First-principles data

When wurtzite magnesium sulfide in P6<sub>3</sub>mc (biaxially strained by +1.6% in the (0001) plane) is calculated with PBEsol, the lattice constant a is 4.090 Å, the lattice constant c is 6.294 Å, the density is 2.053 g/cm³, the mean distance to the nearest neighbour is 2.458 Å, the shortest distance from S to its first shell of neighbours is 2.458 Å and the longest distance from S to its first shell of neighbours is 2.460 Å. Measurements on unstrained MgS (Fm-3m) find a density of 2.68 g/cm³ (pycnometry).
We ran PBE on NbMoRhCo in Pmmm (at 7.5 GPa) and found that its lattice constant a is 3.791 Å, its lattice constant b is 3.824 Å, its lattice constant c is 3.861 Å, its density is 10.40 g/cm³ and its mean distance to the nearest neighbour is 2.692 Å.
When BrF<sub>2</sub>NY<sub>2</sub> in P-6m2 (at 1.5 GPa) is calculated with LDA, the lattice constant a is 3.873 Å, the lattice constant c is 15.30 Å, the density is 5.175 g/cm³, the mean distance to the nearest neighbour is 2.341 Å, the shortest distance from Y to its first shell of neighbours is 2.236 Å and the longest distance from Y to its first shell of neighbours is 2.293 Å.
When MnNiSSe in Pmc21 (+1% uniaxial strain along [100]) is calculated with PBEsol, the lattice constant a is 3.762 Å, the lattice constant b is 5.571 Å, the lattice constant c is 6.495 Å, the density is 5.482 g/cm³, the mean distance to the nearest neighbour is 2.210 Å and the shortest distance from Se to its first shell of neighbours is 2.350 Å.